Computed values

Q: What does r²SCAN ΔSCF on r²SCAN+rVV10 geometries give for a Cl atom (in Cl5W; bonded to W) of reacted WCl6 (split into Cl5W (on Rh) and Cl (on Rh)) on bare Rh(111) (coverage 1.01 per nm²) (remark: its lab check passed, but had no case like this; other products may be lower; a charge-transfer final state, so the main line may lie higher)?
A: The binding energy of the Cl 2p3/2 photoemission line (zero at the Fermi level, calibrated using one measured line) is 197.62 eV.

Task: estimate the r²SCAN ΔSCF on r²SCAN+rVV10 geometries result for a Cl atom (bonded to Zn, and to In of the surface) of intact adsorbed ZnCl2 on InGaZnO₄ (amorphous, bare surface) (adsorbed at a surface density of 0.86 × 10¹⁴ per cm²) (remark: its lab check passed, but had no case like this; one small patch, and a learned potential made the glass).
Answer: Cl 2p3/2 core ionization energy (relative to the vacuum level of the surface with no adsorbate, calibrated using one experimental peak) 204.57 eV

Task: estimate the HSE06 ΔSCF on r²SCAN+rVV10 geometries result for a Cl atom (in Cl2MoO2; bonded to Mo; accepting an H bond from O; one of 2 alike) of reacted MoO2Cl2 (inserted into a surface Si-Si bond) on silicon (100) surface (2×1) whose dimers each carry one hydrogen atom and one OH group, with all the groups on the same side of the row (adsorbed at a surface density of 0.85 × 10¹⁴ per cm²) (remark: its lab check passed, but had no case like this; other products may be lower; less sure, as electrons probably drifted into a level that the hole pulls down).
Answer: Cl 2p3/2 core ionization energy (relative to the vacuum level of the surface with no adsorbate, calibrated using one experimental peak) 203.05 eV

Task: estimate the RPBE ΔSCF on r²SCAN+rVV10 geometries result for a Cl atom (bonded to Al of the surface) of the adsorbed product of the step HfCl4 → HfCl3* + Cl* on bare Al(111) surface (adsorbed at a surface density of 0.91 × 10¹⁴ per cm²) (remark: its lab check passed, but had no case like this; the product may have lower forms).
Answer: binding energy of the Cl 2p3/2 photoemission line (zero at the Fermi level, calibrated using one measured line) 198.03 eV

Task: estimate the PBEsol ΔSCF on r²SCAN+rVV10 geometries result for a Cl atom (in Cl5Si2; bonded to Si, and to Cu of the surface) of reacted Si2Cl6 (split into Cl5Si2 (on Cu) and Cl (on Cu)) on bare Cu(111) surface (adsorbed at a surface density of 1.14 × 10¹⁴ per cm²) (remark: its lab check passed, but had no case like this; other products may be lower).
Answer: binding energy of the Cl 2p3/2 photoemission line (zero at the Fermi level, calibrated using one measured line) 199.59 eV

Q: What does PBEsol ΔSCF on r²SCAN+rVV10 geometries give for a Cl atom (bonded to W; one of 6 alike) of gaseous tungsten hexachloride (WCl6) (isolated molecule) (remark: its lab check passed, but lacked some of these elements)?
A: The chlorine 2p3/2 ionisation energy referred to the vacuum level and calibrated against one measured line is 205.69 eV and the ΔBE(Cl 2p3/2) vs. Cl bonded to H in HCl(g) is -1.70 eV.

Q: What does r²SCAN ΔSCF on r²SCAN+rVV10 geometries give for a Cl atom (bonded to 3 Ir of the surface) of reacted SiHCl3 (split into Cl2Si (on Ir), H (on Ir) and Cl (on Ir)) on bare Ir(111) surface (adsorbed at a surface density of 0.98 × 10¹⁴ per cm²) (remark: its lab check passed, but had no case like this; other products may be lower)?
A: The binding energy of the Cl 2p3/2 photoemission line (zero at the Fermi level, calibrated using one measured line) is 198.77 eV.

Task: estimate the PBEsol ΔSCF on r²SCAN+rVV10 geometries result for a Cl atom (bonded to Ta; Cl-Ta 2.35 Å) of intact adsorbed TaCl5 on bare NiSi(010), in the setting Pnma, whose b is the shortest axis (coverage 0.89 per nm²) (remark: its lab check passed, but had no case like this; the thin slab distorts; the surface is metastable, as it has a lower form; at best metastable, as a reacted form is lower; a charge-transfer final state, so the main line may lie higher).
Answer: binding energy of the Cl 2p3/2 photoemission line (zero at the Fermi level, calibrated using one measured line) 198.18 eV

Task: estimate the RPBE ΔSCF on r²SCAN+rVV10 geometries result for a Cl atom (bonded to W, and to Ru of the surface; one of 2 alike) of intact adsorbed WCl6 on pristine RuAl(110) (adsorbed at a surface density of 1.00 × 10¹⁴ per cm²) (remark: its lab check passed, but had no case like this; at best metastable, as a reacted form is lower).
Answer: binding energy of the Cl 2p3/2 photoemission line (zero at the Fermi level, calibrated using one measured line) 198.83 eV

Q: What does r²SCAN ΔSCF on r²SCAN+rVV10 geometries give for a Cl atom (in Cl3Hf; bonded to Hf, and to Zr of the surface) of the adsorbed product of the step O-H* + HfCl4 → O-HfCl3* + HCl on OH-terminated m-ZrO₂(1̄11) (4.5 bridging OH nm⁻²) (adsorbed at a surface density of 0.75 × 10¹⁴ per cm²) (remark: its lab check passed, but had no case like this; the product may have lower forms)?
A: The Cl 2p3/2 core ionization energy (relative to the vacuum level of the surface with no adsorbate, calibrated using one experimental peak) is 202.97 eV.

Task: estimate the PBEsol ΔSCF on r²SCAN+rVV10 geometries result for a Cl atom (bonded to W) of intact adsorbed WCl5 on bare Ru(0001) (coverage 0.99 per nm²) (remark: its lab check passed, but had no case like this; at best metastable, as a reacted form is lower; a charge-transfer final state, so the main line may lie higher).
Answer: binding energy of the Cl 2p3/2 photoemission line (zero at the Fermi level, calibrated using one measured line) 197.72 eV

Q: What does HSE06 ΔSCF on r²SCAN+rVV10 geometries give for a Cl atom (bonded to Al; accepting an H bond from O) of intact adsorbed AlMe2Cl on a-SiO₂ (4.1 OH/nm²) (adsorbed at a surface density of 0.69 × 10¹⁴ per cm²) (remark: its lab check passed, but had no case like this; one small patch, and a learned potential made the glass; the surface is metastable, as it has a lower form)?
A: The Cl 2p3/2 core ionization energy (relative to the vacuum level of the surface with no adsorbate, calibrated using one experimental peak) is 204.26 eV.

Task: estimate the HSE06 ΔSCF on r²SCAN+rVV10 geometries result for a Cl atom (bonded to Si, and to Al of the surface) of intact adsorbed SiH2Cl2 on F/a-Al₂O₃ at 7.2 F atoms nm⁻² (adsorbed at a surface density of 0.90 × 10¹⁴ per cm²) (remark: its lab check passed, but had no case like this; one small patch, and a learned potential made the glass; the surface is metastable, as it has a lower form).
Answer: Cl 2p3/2 core ionization energy (relative to the vacuum level of the surface with no adsorbate, calibrated using one experimental peak) 206.86 eV

Q: What does HSE06 ΔSCF on r²SCAN+rVV10 geometries give for a Cl atom (bonded to Hf; one of 2 alike) of intact adsorbed HfCl4 on AlN(0001), with three F for every four top Al atoms (coverage 1.00 per nm²) (remark: its lab check passed, but had no case like this; the slab has an unscreened polarization field; the slab's own field lowers the top's lines by roughly 0.55 eV against the substrate's; a bond of the surface opens)?
A: The Cl 2p3/2 core ionization energy (relative to the vacuum level of the surface with no adsorbate, calibrated using one experimental peak) is 204.83 eV.

Q: What does PBEsol ΔSCF on r²SCAN+rVV10 geometries give for a Cl atom (bonded to Al and 2 Ni of the surface) of reacted SiMeCl3 (split into CH3Cl2Si (on Ni) and Cl (on Al and Ni)) on pristine NiAl(110) (adsorbed at a surface density of 1.08 × 10¹⁴ per cm²) (remark: its lab check passed, but had no case like this; other products may be lower)?
A: The binding energy of the Cl 2p3/2 photoemission line (zero at the Fermi level, calibrated using one measured line) is 198.97 eV.

Task: estimate the r²SCAN ΔSCF on r²SCAN+rVV10 geometries result for a Cl atom (bonded to Hf; one of 4 alike) of intact adsorbed HfCl4 on (2×1)-reconstructed Si₀.₅Ge₀.₅(100) with each dimer atom capped by a single H (adsorbed at a surface density of 0.82 × 10¹⁴ per cm²) (remark: its lab check passed, but had no case like this; one random arrangement of the alloy).
Answer: Cl 2p3/2 core ionization energy (relative to the vacuum level of the surface with no adsorbate, calibrated using one experimental peak) 204.30 eV

Task: estimate the RPBE ΔSCF on r²SCAN+rVV10 geometries result for a Cl atom (bonded to 3 Mo of the surface; one of 2 alike) of reacted Cl2 (split into 2 × Cl (on Mo)) on bare Mo(110) surface (adsorbed at a surface density of 0.89 × 10¹⁴ per cm²) (remark: other products may be lower).
Answer: binding energy of the Cl 2p3/2 photoemission line (zero at the Fermi level, calibrated using one measured line) 199.46 eV

Q: What does RPBE ΔSCF on r²SCAN+rVV10 geometries give for a Cl atom (bonded to 3 Co of the surface; one of 2 alike) of reacted SiCl4 (split into Cl2Si (on Co) and 2 × Cl (on Co)) on bare Co(0001) surface (adsorbed at a surface density of 1.19 × 10¹⁴ per cm²) (remark: its lab check passed, but had no case like this; other products may be lower)?
A: The binding energy of the Cl 2p3/2 photoemission line (zero at the Fermi level, calibrated using one measured line) is 198.67 eV.

Task: estimate the HSE06 ΔSCF on r²SCAN+rVV10 geometries result for a Cl atom (bonded to Zr, and to Mg of the surface; one of 4 alike) of intact adsorbed ZrCl4 on bare MgO(100) (coverage 0.71 per nm²) (remark: its lab check passed, but had no case like this; a bond of the surface opens).
Answer: Cl 2p3/2 core ionization energy (relative to the vacuum level of the surface with no adsorbate, calibrated using one experimental peak) 203.42 eV

Task: estimate the r²SCAN ΔSCF on r²SCAN+rVV10 geometries result for a Cl atom (bonded to 2 Ti of the surface) of adsorbed atomic Cl on bare C54-TiSi2(001) (coverage 0.64 per nm²) (remark: its lab check passed, but had no case like this; the thin slab distorts; the surface is metastable, as it has a lower form; includes a rearrangement of the slab; a bond of the surface opens).
Answer: binding energy of the Cl 2p3/2 photoemission line (zero at the Fermi level, calibrated using one measured line) 198.74 eV

Q: What does r²SCAN ΔSCF on r²SCAN+rVV10 geometries give for a Cl atom (bonded to Ti of the surface; accepting an H bond from O; one of 2 alike) of reacted Cl2 (split into 2 × Cl (on Ti)) on TiN(111) slab capped by a complete O plane in place of the next N plane, with one O–H bond per three capping O atoms (adsorbed at a surface density of 1.08 × 10¹⁴ per cm²) (remark: its lab check passed, but had no case like this; an idealized termination; other products may be lower)?
A: The binding energy of the Cl 2p3/2 photoemission line (zero at the Fermi level, calibrated using one measured line) is 198.55 eV.

Q: What does PBEsol ΔSCF on r²SCAN+rVV10 geometries give for a Cl atom (in CH3Cl2Si; bonded to Si) of reacted SiMeCl3 (split into CH3Cl2Si (on Co and Si) and Cl (on Co and Si)) on adsorbate-free (111) surface of CoSi₂ with Si/Co/Si as its top three atomic layers (adsorbed at a surface density of 0.91 × 10¹⁴ per cm²) (remark: its lab check passed, but had no case like this; other products may be lower)?
A: The binding energy of the Cl 2p3/2 photoemission line (zero at the Fermi level, calibrated using one measured line) is 198.85 eV.

Q: What does r²SCAN ΔSCF on r²SCAN+rVV10 geometries give for a Cl atom (in Cl4Si2; bonded to Si; Cl-Si 2.11 Å; one of 3 alike) of the adsorbed product of the step N-H* + N-Si(SiCl3)Cl2* → (N)2Si(SiCl3)Cl* + HCl (earlier: Si2Cl6 binds at N-H and loses Cl as HCl; SiCl3 = trichlorosilyl) on β-Si₃N₄(0001) surface with 6.0 NH₂ and 6.0 NH groups per nm² (adsorbed at a surface density of 0.67 × 10¹⁴ per cm²) (remark: its lab check passed, but had no case like this; the product may have lower forms)?
A: The Cl 2p3/2 core ionization energy (relative to the vacuum level of the surface with no adsorbate, calibrated using one experimental peak) is 203.19 eV.

Task: estimate the PBEsol ΔSCF on r²SCAN+rVV10 geometries result for a Cl atom (in Cl3Hf; bonded to Hf, and to Hf of the surface; Cl-Hf 2.50 Å, Cl-surface Hf 2.69 Å) of the adsorbed product of the step O-H* + HfCl4 → O-HfCl3* + HCl on hydroxylated monoclinic HfO₂(1̄11) surface (2.3 terminal OH/nm², 2.3 bridging OH/nm²) (adsorbed at a surface density of 0.76 × 10¹⁴ per cm²) (remark: its lab check passed, but had no case like this; the product may have lower forms).
Answer: Cl 2p3/2 core ionization energy (relative to the vacuum level of the surface with no adsorbate, calibrated using one experimental peak) 203.93 eV